Simulation summary

## Ga₂NP(112̄0) surface in R3m, no. 160, 7.0 Å slab
PBE+D3(BJ) results
remark: doubtful: it includes the strain energy of another functional's geometry
surface energy: 0.74 J/m²

## Sc₃InAl₂N₆ in C2, no. 5, neutral scandium-on-aluminum antisite (Sc_Al) (site 2 of 2), 36 atoms per supercell
PBE0 results
calculated max. energy gap near E_F: 3.095 eV
calculated energy gap between occupied and unoccupied states: 3.095 eV

## Co₂NiSi₆ in I4/mmm, no. 139
DFT-PBE results
average DOS within approximately ±0.2 eV of the Fermi level: 0.254 states/eV per atom

## ordered InP₀.₄As₀.₆ in R3m, no. 160
DFT-PBE results
lowest zone-center optical phonon frequency (negative if imaginary): 31.87 cm⁻¹

## ordered Mg₀.₅Zn₀.₅Rh₂O₄ in F4̄3m, no. 216
DFT (LDA) results
formation energy: -1.39 eV per atom

## karrooite (MgTi₂O₅) in Cmcm, no. 63, (001) slab, 10.1 Å slab
RPBE results
remark: doubtful: it includes the strain energy of another functional's geometry
surface energy: 0.92 J/m²

## Li₃AgMg₂C₄O₁₂ in P1, no. 1
DFT-PBEsol results
density ρ: 3.198 g cm⁻³
average nearest-neighbor distance: 1.498 angstrom
unit-cell parameter a: 4.803 angstrom
lattice parameter b: 6.081 angstrom
c-axis length: 7.765 angstrom
average distance between Ag and its 3 nearest neighbours: 2.284 angstrom

## ordered TaAs₀.₅P₀.₅(010) surface in Imm2, no. 44, 5.1 Å slab
DFT-PBE results
work function Φ: 4.51 eV